According to CHGNet 0.3.0 (machine-learned potential), NiAg2CuO4 (space group P2/m) (+1% biaxial strain in the (001) plane) has a strain energy per atom of 1.229 meV per atom and a mean in-plane normal stress in the tension-positive convention of 1.595 GPa.

According to r²SCAN+D3(BJ)-ATM, C8H8O2Te2 (space group P-1) (-1% biaxial strain in the (001) plane) has a strain energy per atom of 0.212 meV per atom and a mean in-plane normal stress in the tension-positive convention of -0.274 GPa.

According to MACE-MPA-0 (machine-learned potential), Ir2Bi5O12 (space group C2/m) (+2.25% shear strain between [001] and [010]) has a strain energy per atom of 0.805 meV per atom and a shear component of the stress tensor of 0.764 GPa.

According to PET-MAD-S 1.6 (machine-learned potential), blue gold (AuIn2) (+1.5% uniaxial strain along [111], other dimensions held) has a strain energy per atom of 1.340 meV per atom and an applied uniaxial stress (σ > 0 for tension) of 1.194 GPa.